tetragonal W3Al(001) surface (space group P4/nmm)
functional: DFT (r2SCAN)
surface energy: 1.45 J/m2

tetragonal Al4SnSb2Te(001) surface (space group P-42m)
functional: DFT (r2SCAN)
surface energy: 0.75 J/m2

rhombohedral LiNiF6(2-1-13) surface (space group R-3)
functional: r2SCAN+U+rVV10
surface energy: 0.36 J/m2

orthorhombic Ga8Ge(131) surface (space group Fmmm)
functional: DFT (r2SCAN)
surface energy: 0.49 J/m2

cubic BaCo2F6(110) surface (space group Fm-3m)
functional: DFT (r2SCAN)
surface energy: 0.68 J/m2

orthorhombic Re3B4(100) surface (space group Cmcm)
functional: DFT (r2SCAN)
surface energy: 3.81 J/m2

tetragonal Y3Ni8Ge8(102) surface (space group I4/mmm), without spin polarization
functional: DFT (r2SCAN)
surface energy: 1.39 J/m2

cubic HgBe3Te4(210) surface (space group P-43m)
functional: r2SCAN+rVV10
surface energy: 0.53 J/m2

orthorhombic SrAs(011) surface (space group Immm)
functional: DFT (r2SCAN)
surface energy: 0.41 J/m2

cubic TiO2(210) surface (space group Pm-3m)
functional: r2SCAN+rVV10
surface energy: 1.23 J/m2
measured: TiO2 (rutile, P42/mnm): mean surface energy = 2.2 J/m² (surface enthalpy)

Co2ScO2(BO3) (space group Pbam), (001) surface
functional: DFT (r2SCAN)
surface energy: 1.12 J/m2

cubic La2Al2O(110) surface (space group Fd-3m)
functional: DFT (r2SCAN)
surface energy: 0.96 J/m2

tetragonal CdBe4Te5(312) surface (space group I-4)
functional: r2SCAN+rVV10
surface energy: 0.51 J/m2

tetragonal Ru8Al4Ge3Si3(001) surface (space group P4mm)
functional: DFT (r2SCAN)
surface energy: 1.40 J/m2

cubic La7Nb(110) surface (space group Fm-3m)
functional: DFT (LDA)
surface energy: 0.74 J/m2

orthorhombic InGa3Sb3As(120) surface (space group Pmn21)
functional: DFT (r2SCAN)
surface energy: 0.47 J/m2

NaTiSi2O6 pyroxene(20-1) surface (space group C2/c)
functional: DFT (r2SCAN)
surface energy: 1.15 J/m2

ZnGeTe2 (space group P3m1), (01-13) surface
functional: r2SCAN+rVV10
surface energy: 0.47 J/m2

triclinic Mg2SnSiP4(111) surface (space group P1)
functional: r2SCAN+rVV10
surface energy: 0.94 J/m2

triclinic (SF6)(F2) (space group P-1), (001) facet
functional: r2SCAN+rVV10
surface energy: 0.09 J/m2

trigonal LiPd2Al3(10-10) surface (space group P-3m1)
functional: DFT (r2SCAN)
surface energy: 1.27 J/m2

rhombohedral NaSbSe2(21-34) surface (space group R-3m)
functional: r2SCAN+rVV10
surface energy: 0.35 J/m2

rhombohedral CaHf3O7(10-11) surface (space group R-3m)
functional: DFT (r2SCAN)
surface energy: 0.80 J/m2

orthorhombic Er6Cu2Al(010) surface (space group Immm)
functional: DFT (r2SCAN)
surface energy: 1.34 J/m2

orthorhombic NaTi2N3(110) surface (space group Cmc21)
functional: DFT (r2SCAN)
surface energy: 1.38 J/m2

Mn3Rh4Pd2In2Sn (space group Pmmn), (001) surface
functional: DFT (r2SCAN)
surface energy: 1.09 J/m2

tetragonal Hf2Pd12Cu2I3(001) surface (space group P-4m2)
functional: r2SCAN+rVV10
surface energy: 0.28 J/m2

rhombohedral LaB2C(01-15) surface (space group R-3m)
functional: DFT (r2SCAN)
surface energy: 1.46 J/m2

tetragonal ScTi3C3N(001) surface (space group P4/nmm)
functional: DFT (r2SCAN)
surface energy: 1.24 J/m2

monoclinic Li3CuGa4Si8O24(110) surface (space group C2)
functional: DFT (r2SCAN)
surface energy: 0.84 J/m2

cubic Ru2AlSi(311) surface (space group Fm-3m)
functional: DFT (r2SCAN)
surface energy: 2.72 J/m2

perovskite-type YRh3B(211) surface
functional: DFT (PBEsol)
surface energy: 2.54 J/m2